Crystal; Space group; Theory; Shear modulus [GPa]; Young's modulus [GPa]
NaHf2N3; Cmcm; r2SCAN; 61; 158